pristine TiN(100) against an amorphous SiO₂ surface carrying 4.1 OH groups per nm², initial uptake of tricarbonyl(1,3-cyclohexadiene)ruthenium after the inhibitor bis(dimethylamino)dimethylsilane (100 Pa; a full layer wherever it stays), precursor at 10 Pa; transition-state theory on r2SCAN+rVV10 (no better than guessing on published processes) (remark: this method missed its lab check on sticking probabilities; first steps on ideal surfaces, not a film's selectivity; one patch of a glass that a learned potential made; the limits are for a further step that takes 1 s or no time; the slab has a lower form; this approach missed its lab check on selectivity; uptake on SiO2 may be too high; uptake on TiN(100) is rough); lower limit of log10 of the uptake rate on TiN(100) over that on SiO₂ at 350 °C: 12.5; upper limit of log10 of the uptake rate on TiN(100) over that on SiO₂ at 350 °C: 14.6